DFT results

## bare W(100), one impact of a neutral 15 eV He atom, incident along the normal, on a line that passes 1.46 Å from W at the top and 1.59 Å from W at the top, slab at 0 K, depths below the host's highest atom, negative above it
r²SCAN molecular dynamics results
remark: one trajectory, not a mean
slab KE at t = 126.9 fs: 3.44 eV
slab KE at t = 168.9 fs: 3.14 eV

## the gas-phase dissociative ionization e⁻ + InH2(OH) → InH(OH)⁺ + H + 2 e⁻
CCSD(T)//ωB97X-D3(BJ) results
remark: not checked against measurements
thermochemical threshold Eth(0 K): 10.06 eV

## Si4O5N2 on Si(001), interstitial H (charge -1; 0.7 Å into the Si from the interface; nearest its centre are H at 0.0 Å, Si at 1.6 Å and Si at 2.7 Å) in a stack
PBEsol on HSE06 geometries results
remark: atoms' shifts narrowly missed their lab check; one small model of the interface
defect-induced Si 2p core-level binding energy shift (initial-state approximation, single atom at 3.6 Å from the defect centre, lower-valued of 2 groups there): -0.28 eV
defect-induced Si 2p XPS binding energy shift in the initial-state approximation for the one atom of the higher-valued of 2 types located 3.6 Å from the center of the defect: -0.20 eV
change in initial-state Si 2p binding energy caused by the defect at one atom 3.8 Å from its centre: -0.31 eV
change in initial-state N 1s binding energy caused by the defect at one atom 3.9 Å from its centre: -0.23 eV

## oxygen vacancy in a metal-insulator-metal structure with amorphous Al2O3 and Pt(111) electrodes, in a-Al2O3, 5.6 Å from the outermost atomic plane of the electrode at interface 1, coordinated by 4 Al, 9.9×10¹³ cm⁻²
r²SCAN results
remark: one site in one model; the defect moves or rebonds away from this site; only metastable here
charge state at the electrode Fermi level: 2 e
number of electrons donated to the metal gate by the defect, Bader partitioning: 0.88
shortest Al···Al distance across the vacancy site: 2.65 angstrom

## the gas-phase reaction Rh(EtCp)(chd) → Rh(cyclo[CH2CHCHCHCHCH]) + cyclo[C(CH2CH3)CHCH2CHCH], chd: 1,3-cyclohexadiene
ωB97M-V//PBE0-D3(BJ) results
remark: this method missed its lab check on main-group barriers; the saddle lies below the separated products; a bond opens before this saddle, over an unknown barrier
enthalpy of activation at 298 K for a single step: 315.2 kJ mol⁻¹

## zinc-blende GaP, Co_Ga
DD-RSH-CAM results
remark: this method missed its lab check
q_max (stable charge states): 0.00 e
minimum stable charge q_min: -1 e

## non-crystalline Ta2O5 with 4.7 surface OH groups per square nanometer, reaction O-H* + MoOCl4 → O-MoOCl3* + HCl, simulation cell cross-section 1.27 nm²
rev-vdW-DF2//r²SCAN+rVV10 results
remark: r2SCAN+rVV10 missed its lab check on barriers; a lower path may exist; a proton moves first, over the path's highest saddle; includes a surface proton's move; one patch of a glass that a learned potential made; other bonds change too; the slab has a lower form
activation barrier relative to the adsorbed state: 0.23 eV

## substitutional F at the O site in a-InGaZnO with In:Ga:Zn = 2:2:1, O site, originally CN = 3 with r(O–Ga) = 1.83, 1.99 Å and r(O–In) = 2.14 Å, EC − EF = 0, w.r.t. ½F2 and ½O2
DD-PBE0 results
remark: a learned potential made the glass; not checked against measurements; one site in one model
defect formation energy E^f[X^q] for q = +1: -0.58 eV
defect formation energy E^f[X^q] for q = -1: 0.33 eV

## gas-phase dissociative electron attachment e⁻ + i-Si4H10 → Si(SiH3)3⁻ + H
CCSD(T)//ωB97X-D3(BJ) results
remark: not checked against measurements
thermochemical threshold Eth(0 K): 1.11 eV

## reaction Ru(cymene)(tmm)* → Ru(cyclo[C(CH(CH3)2)CHCHC(CH2)CHCH])(tmm)* + H* on Ru(0001) precovered with 5.0 H per nm², 1.59 nm² cell, cymene: p-cymene, tmm: trimethylenemethane
harmonic transition-state theory on r²SCAN+rVV10//rev-vdW-DF2 results
remark: the same calculation in rev-vdW-DF2 missed its lab check on clean surfaces' barriers; the search may have missed a lower arrangement of the layer; any barrier to entering the layer is left out; may be too fast, as any rise to the separated fragments isn't counted
log10(reaction probability per collision from the gas) at 300 °C, site blocking by the layer ignored: 0.0

## amorphous HfO2 with 6.7 OH per nm², reaction C5H9O2* + H* → tBuCOOH at a full inhibitor layer of pivalic acid (bound by tBuCOOH + OH* → C5H9O2* + H2O; 3.3 per nm²), 1.19 nm² cell
ωB97M-V//r²SCAN+rVV10 results
remark: r2SCAN+rVV10 missed its lab check on layers' densities and losses; from a constrained structure, not a true saddle; one patch of a glass that a learned potential made
kinetic barrier: 0.95 eV

## methylated amorphous SiO2 with 2.8 Si-CH3/nm² and 1.4 OH/nm² (model of SiOCH), reaction O-[C3H9Si]* + Hf(NMe2)4 → O-Hf(NMe2)3* + [C3H9Si]NMe2 (Hf(NMe2)4 = tetrakis(dimethylamido)hafnium) at a full inhibitor layer of (dimethylamino)trimethylsilane (bound by SiMe3(NMe2) + H* → SiC3H9* + C2H7N; 0.7 per nm²), cell footprint 1.45 nm², gas pressure set to 10 Pa
transition-state theory on optB88-vdW//r²SCAN+rVV10 results
remark: not checked against measurements; an unconfirmed saddle; one patch of a glass that a learned potential made; the slab may have a lower form; with estimated vibrations
log10 of the net rate per site in s⁻¹ at 150 °C, ignoring competing reactions: -11.5
log10 of the net rate per site in s⁻¹ at 250 °C, ignoring competing reactions: -10.4
log10 of the net rate per site in s⁻¹ at 350 °C, ignoring competing reactions: -9.5

## non-crystalline Al2O3 carrying 7.2 OH per nm² of surface, O atom (bonded to C and Si, and to Al of the surface) of intact adsorbed SiMe3(OMe), θ = 0.90 nm⁻²
HSE06 ΔSCF on r²SCAN+rVV10 geometries results
remark: not checked against measurements; one small patch, and a learned potential made the glass; the surface is metastable, as it has a lower form
core-level O 1s binding-energy shift (relative to O bonded to C and Si in gaseous SiMe3(OMe)): 1.03 eV

## ligand exchange between [WO4]²⁻ and H2O2 in water (yielding [WO3(O2)]²⁻ + H2O), ligand, in any protonation state: peroxide
PBE0-D3(BJ)/SMD//B3LYP-D4 with 12 explicit outer waters results
remark: not checked against measurements, and ωB97M-V/SMD's mean absolute error on binding constants is 1.8 log units
log_10 K (25 °C): 1.0

## attack of OH⁻, accompanied by N(CH3)4⁺, that cleaves the Si–O bond of Si(OH)2F-OSi(OH)3 (a molecular model of SiO2) in water, associative mechanism, 3 additional explicit waters, preformed etchant complex at 1 mol/L
r²SCAN-D4/SMD//B3LYP-D4 results
remark: this method missed its lab check; the change with temperature is unreliable
log10 k (Eyring, per bond, k in s⁻¹, 80 °C, 1 M preassociated etchant): 5.9

## aqueous-phase reaction NH2OH + Si(CH3)3(OSi(OH)3) → Si(CH3)3(ONH2) + Si(OH)4, in pure water, 1 M undissociated molecules, continuum solvation only
LC-ωPBE-D3(BJ)/SMD//B3LYP-D4 results
remark: checked against only a few measurements
reaction Gibbs energy ΔrG at 25 °C: 19.8 kJ mol⁻¹

## polar orthorhombic (Pca21) ZrO2 with Sn on 12.5% of the cation sites, stress-free, one quasi-random Zr28Sn4O64 cell, uniform polarization reversal with oxygen crossing the cation planes, through Pbcm
LDA results
remark: not checked against measurements
energy barrier for polarization reversal: 128.4 meV per formula unit
energy of the polarization-reversed state with respect to the starting state, for a fixed dopant arrangement: 0.2 meV per formula unit
half the switched polarization along c: 69.5 μC/cm²

## NH3 surface species on an MoSi2(112) slab (tetragonal, Si-terminated)
detailed balance with unit sticking on optB88-vdW//rev-vdW-DF2 results
remark: the same calculation in rev-vdW-DF2 missed its lab check on binding energies
log10 of the desorption rate constant in s⁻¹ at 200 °C: 6.8
log10 of the desorption rate constant in s⁻¹ at 300 °C: 8.2
log10 of the desorption rate constant in s⁻¹ at 400 °C: 9.2

## CH3NH2 on the Si-terminated PtSi(011) surface (axes b < a < c)
RPBE//rev-vdW-DF2 results
remark: the same calculation in rev-vdW-DF2 missed its lab check on binding energies
adsorption Gibbs free energy ΔG_ads(T, p) at T = 200 °C and p = 10 Pa, harmonic approximation: 0.38 eV
adsorption Gibbs free energy ΔG_ads(T, p) at T = 300 °C and p = 10 Pa, harmonic approximation: 0.63 eV
adsorption Gibbs free energy ΔG_ads(T, p) at T = 400 °C and p = 10 Pa, harmonic approximation: 0.87 eV

## am-InGaZnO4, H atom (of a hydroxyl; nearest O at 1.015 and 1.55 Å; its O has Ga at 1.88 Å (which has 4 O), Ga at 2.06 Å (6 O), In at 2.57 Å (6 O)) at interstitial H (charge -1; as a hydroxyl; nearest metals Ga at 2.4 Å, Ga at 2.5 Å, Ga at 2.7 Å, In at 2.8 Å and Ga at 2.9 Å)
HSE06 on r²SCAN geometries results
remark: such values missed their lab check, which had only other elements; a learned potential made the glass; it may ionize in a larger cell; metals trap two of the electrons, and in HSE06 such forms are almost never as stable as charge +1
²H quadrupolar coupling constant (C_Q): 0.158 MHz
EFG asymmetry parameter η: 0.10

## wurtzite Al0.75Sc0.25N with Ga on 8.33% of the cation sites, (0001) film at -3% biaxial strain, one quasi-random Al32Sc12Ga4N48 cell, lowest unconstrained path found for polarization reversal in 48 formula units
HSE06 on r²SCAN+rVV10 geometries results
remark: not checked against measurements
energy barrier for polarization reversal: 79.5 meV per formula unit

## zinc-blende GaAs [F-43m, cubic], As_Ga-V_Ga associate, charge state -1
r²SCAN results
Bader effective charge of an individual As atom at a distance of 1.2 Å from the defect center: -0.24 e
Bader effective charge of an individual As atom at a distance of 2.0 Å from the defect center: 0.06 e
mean Bader charge per atom for 2 As atoms lying 3.0 Å from the defect center: -0.52 e
mean Bader charge per atom for 2 As atoms lying 3.2 Å from the defect center: -0.45 e
mean Bader charge per atom for 2 Ga atoms lying 3.3 Å from the defect center: 0.63 e
mean Bader charge per atom for 2 Ga atoms lying 3.4 Å from the defect center: 0.62 e

## bare Si(100) p(2×2) surface with tilted dimers, C atom (in CHO2; bonded to H and 2 O) of reacted HCOOH (split into CHO2 (on Si) and H (on Si)), θ = 0.85 nm⁻²
r²SCAN on r²SCAN+rVV10 geometries results
remark: other products may be lower
ground-state partial charge on C from Bader analysis: 1.63 e

## the reaction CCHCHCC* → CHCHC* + C2* on Al-terminated RuAl(100)
optB88-vdW//rev-vdW-DF2 results
remark: not checked against measurements
reaction energy at infinite separation of the adsorbed species: 0.49 eV

## pristine CoSi2(111) terminated by a complete Si–Co–Si triple layer, Si atom (bonded to 4 O, and to Co of the surface) of intact adsorbed Si(OEt)4, θ = 0.91 nm⁻²
RPBE ΔSCF on r²SCAN+rVV10 geometries results
remark: its lab check passed, but had no case like this
Si 2p3/2 BE (vs. EF, one-point calibration to experiment): 102.24 eV
Si 2p3/2 BE shift from the substrate signal: 2.74 eV

## amorphous In-Ga-Zn oxide (In:Ga:Zn = 4:1:1), O atom (neighbours In at 2.11 Å (which has 4 O), In at 2.11 Å (5 O), In at 2.24 Å (5 O); 2.19 Å from the defect) at an O vacancy holding one H (charge 0; as H on metal; the missing O was bonded to 2 In, 1 Ga and 1 Zn; nearest metals Zn at 1.9 Å, In at 1.9 Å, Zn at 2.7 Å, In at 2.7 Å and In at 3.5 Å)
LAK on r²SCAN geometries results
remark: a learned potential made the glass; it may ionize in a larger cell; this form is never the stable one in HSE06
spin-up minus spin-down s-electron count in the atomic PAW sphere: 0.007 electrons
l = 1 projected spin population in the atom's PAW augmentation sphere: 0.095 electrons

## surface decomposition of SiBrI3* to SiBrI2* + I* on the Si termination of Mo3Si(110)
r²SCAN+rVV10//rev-vdW-DF2 results
remark: the same calculation in rev-vdW-DF2 missed its lab check; the barrier may be too low, as DFT didn't follow the whole path; it probably has a faster way to split
activation energy from the adsorbed reactant: 0.19 eV
transition-state energy referenced to the vapor-phase reactant: -2.20 eV

## fluorinated (-111) surface of monoclinic ZrO2 with 18.0 F atoms per nm², reaction Zr* + 4 F* + 4 Hhfac(g) → Zr vacancy + Zr(hfac)4(g) + 4 HF(g) at a top Zr atom (originally bonded to already come out onto the surface, 6.4 Å from its site, and has 6 F), 1.33 nm² supercell with the surface rebuilt
ωB97M-V//r²SCAN+rVV10 results
remark: r2SCAN+rVV10 missed its lab check on which materials etch; the surface has many rebuilt forms, and lower ones may exist; the surface is metastable, as it has a lower form
overall ΔE per removed atom: 1.74 eV

## the gas-phase dissociative electron attachment e⁻ + PbOCl → PbO + Cl⁻
PBE0-D3(BJ)//ωB97X-D3(BJ) results
remark: not checked against measurements
thermochemical threshold Eth(0 K): -1.40 eV

## one Cl atom replacing one O atom in a-Ga2O3, EF = CBM, chemical-potential references ½Cl2, ½O2
DD-PBE0 results
remark: a learned potential made the glass; not checked against measurements
site-to-site standard deviation of the formation energy in charge state +1: 0.52 eV
site-to-site standard deviation of the formation energy in charge state -1: 0.65 eV

## the aqueous cleavage of the Si-Si bond of SiF3-Si(SiH3)3 (a cluster model of silicon) by water, 3 further explicit waters, in pure water, associative path
PBE0-D3(BJ)/SMD//B3LYP-D4 results
remark: this method missed its lab check
free energy of activation ΔG_act (25 °C, max. rise from reactants or any prior minimum): 68.8 kJ mol⁻¹
base-10 logarithm of the per-bond Eyring rate (s⁻¹) in neat water at 25 °C: 0.7

## a-Ga-Zn-O (cation ratio Ga:Zn = 5:1), O atom (bonded to 2 Ga and 1 Zn at 1.81 to 2.02 Å), pristine structure from quench run 2
r²SCAN results
remark: such values missed their lab check; a learned potential made the glass
NQCC C_Q for ¹⁷O: 6.18 MHz
EFG asymmetry parameter η: 0.26